Simulation summary

r2SCAN+D3(BJ) predicts that TaPtS4 (space group P2/m) (at 1 GPa) has a mean atomic volume of 19.4 Å^3/atom. GGA-PBEsol gives Ruddlesden–Popper K₂O₇SrTa₂ a static dielectric constant of 43.1. r2SCAN+D3(BJ) gives C₂H₄N₂S₂ (space group P2₁/c) (remark: doubtful) a direction-averaged hole mass m_h (harmonic mean) of 2.699 m0. WC gives Mg2SnTe4 (space group I-42m) a ΔH_f of -0.47 eV/atom.